A Ga atom (neighbours O at 1.83, 1.85 and 1.90 Å; nearest metal Ga at 3.12 Å; 1.83 Å from the defect) with the most spin in its sphere at an O vacancy (charge +1; the missing O was bonded to 1 Ga and 3 Zn; nearest metals Ga at 1.8 Å, Zn at 2.1 Å, Zn at 2.9 Å, Zn at 3.1 Å and Ga at 3.3 Å) in amorphous InGaZnO<sub>4</sub> generated with a cooling rate of 3 K/ps was studied in LAK on r2SCAN geometries (remark: a learned potential made the glass; it may ionize in a larger cell; this form is never the stable one in HSE06), where its net s spin on the atom (in its PAW sphere) equals 0.119 electrons, its net p spin on the atom (in its PAW sphere) equals 0.113 electrons and its net d spin on the atom (in its PAW sphere) equals -0.001 electrons.